We ran DFT-PBEsol on a N dopant on a C site (N<sub>C</sub>) (site 4 of 7) in 21R-carborundum (space group #160) (N doping level: 4.76%) and found that its lattice constant a is 3.077 Å, its lattice constant c is 52.75 Å, its mean distance from the doped site to its 4 nearest neighbours is 1.907 Å and its change in volume per atom is -0.532 %.

When a Ti dopant on a Hf site (Ti<sub>Hf</sub>) in cubic Laves phase HfZn<sub>2</sub> (on 1 of 8 sublattice sites) is calculated with DFT-PBEsol, the lattice constant a is 7.197 Å, the mean distance from the doped site to its 16 nearest neighbours is 2.997 Å and the change in volume per atom is -1.088 %.

We ran PBE+D3(BJ) on SrZrTe<sub>6</sub> (space group #38) and found that its lattice constant a is 4.278 Å, its lattice constant b is 4.292 Å, its lattice constant c is 25.27 Å, its density is 6.759 g/cm³, its mean distance to the nearest neighbour is 3.061 Å and its mean spacing of the layers is 12.64 Å.

We ran DFT-PBEsol on CrAlB<sub>3</sub> (space group #8) and found that its lattice constant a is 7.312 Å, its lattice constant b is 2.940 Å and its lattice constant c is 4.747 Å.